DFT results

We ran DFT (PBE) on Pt2NiGe (space group I4/mcm) and found that its formation energy is -0.30 eV per atom. We ran r2SCAN+rVV10 on Li2CdSe2 (space group R3m) and found that its difference 1/ε∞ − 1/ε0 behind the cooling is 0.0820. When LiIO3 (space group P63) is calculated with r2SCAN+rVV10, the density is 4.67 g/cm³, the energy above competing phases is -62 meV/atom and the cohesive energy is 3.38 eV/atom. In the lab, it shows a density of 4.502 g/cm³ (305 K). We ran DFT-LDA on Tc2H (space group P-31m) and found that its reflectance at 58.4 nm by TDDFT is 35.2 %, its reflectance at 30.4 nm by TDDFT is 0.83 %, its depth of absorption at 58.4 nm by TDDFT is 4.3 nm and its depth of absorption at 30.4 nm by TDDFT is 13.5 nm.